Compound & Space group & System & Method & Remark & Bulk modulus K [GPa] & lab value \\
\hline
MgTiNi$_4$ & F$\bar{4}$3m, No. 216 & - & EAM (force field) & - & 126 & - \\
body-centered cubic Rb & - & - & GGA-PBEsol & - & 3 & bulk modulus 2.66 GPa (298 K) \\
TaPd7 & I4/mmm & - & GFN1-xTB (tight binding) & - & 166 & - \\
KLaCl$_4$ & P4/mmm, No. 123 & constrained to the KLaBr$_4$ lattice & HSE & - & 13 & - \\
C15 TaV2 & Fd-3m & - & DFT-LDA & - & 225 & bulk modulus 194 GPa (C15, 298 K) \\
CoTi2Te4 & C2/m & - & PET-OMat-S (machine-learned potential) & - & 54 & - \\
UCo4In & F-43m & - & PET-OMat-S (machine-learned potential) & - & 158 & - \\
Sc2S2Se & R-3m & - & DFT-LDA & - & 43 & - \\
Ca$_4$SiGe$_3$ & Cm, No. 8 & - & GGA-PBEsol & - & 52 & - \\
C$_{16}$H$_8$Br$_2$As$_2$O$_2$ & P2$_1$/c, No. 14 & - & MACE-MPA-0+D3(BJ) (machine-learned potential) & doubtful: the cells may differ in a second way, such as a distortion that only some of them made, so their differences needn't come from the stated change & 17 & - \\
SnIr$_3$O$_8$ & Immm, No. 71 & - & MACE-MPA-0 (machine-learned potential) & - & 219 & - \\
Mo6C5 & C2/m & - & r²SCAN & - & 200 & - \\
Ba5Sb2OTe & P4/mmm & - & r²SCAN & - & 35 & - \\
RhCo2Ni2Al5 & P4/mmm & - & HISS & - & 202 & - \\
Ga$_7$AlTe$_3$Se$_5$ & P3m1, No. 156 & - & MACE-MPA-0+D3(BJ) (machine-learned potential) & - & 34 & - \\
MgTaAg6 & P4/mmm & on the lattice of MgTaPd6 & SevenNet-0 (machine-learned potential) & - & 195 & - \\